DFT results

At the DFT-r2SCAN level, Sn2Pd2Sc(101) surface in Pmmn, orthorhombic shows a surface formation energy of 1.04 J/m^2.
At the DFT-r2SCAN level, CoBa2F6 in I4/mmm, tetragonal shows a computed bandgap energy of 1.74 eV.
At the DFT-r2SCAN level, Zn3Al24O40 in Cm shows an average volume per atom of 9.4 A^3/atom.
According to DFT-r2SCAN, Ga4Ba5Se10 in C2, monoclinic has a heat of formation of -1.58 eV atom⁻¹.
At the DFT-r2SCAN level, InCu31Ba16O32(110) surface in C2/m, monoclinic (remark: may be polar) shows a surface formation energy of 0.80 J/m^2.
According to DFT-r2SCAN, U3CsO9 in P6/mmm, hexagonal (remark: the magnetic order is undecided) has a net magnetic moment μ of 0.08 μ_B/atom.
At the r²SCAN+rVV10 level, Ba4In2Te2Se5 in Pnma shows a heat of formation of -1.53 eV atom⁻¹.
According to RPBE, Ba2As(0001) surface in P-3m1, trigonal has an Ead of H using RPBE of -0.52 eV, a CH3 adsorption energy (RPBE) of 0.29 eV and a RPBE adsorption energy of H relative to that of CH3 of -0.81 eV.
According to optB88-vdW, VSe2 in P6_3/mmc, hexagonal has a heat of formation of -0.72 eV atom⁻¹.
According to DFT-r2SCAN, Ir7Fe5(201) surface in Cmmm, orthorhombic (remark: on (201), O next to Fe and Ir, H to Ir) has a r²SCAN co-adsorption energy of adjacent H2O fragments of -0.96 eV.
At the the study of a defect (r²SCAN, against HSE06's band edges) level, interstitial F in MgTa2N3 in P63/mcm shows a defect formation energy at mid-gap under the most favorable growth conditions of 6.17 eV and an interstitial formation energy at mid-gap (elemental reference) of 1.39 eV.
According to r²SCAN+rVV10, SnCd6Hg4Se12 in P-42m, tetragonal has a net magnetic moment μ of 0.00 μ_B/atom.